Computed values

[optB88-vdW] half-Heusler BiPtY, uniaxially strained by +1% along [111] (remark: without LO-TO splitting): highest zone-center phonon = 154 cm-1
[MACE-MPA-0 (machine-learned potential)] Co3Ni3Ru2 [P4mm, No. 99] (remark: without LO-TO splitting): highest zone-center phonon = 208 cm-1